Computed values

compound & space group & functional & calculated energy band gap [eV] \\
\hline
LiMgAs & F-43m, cubic & HSE & 2.12 \\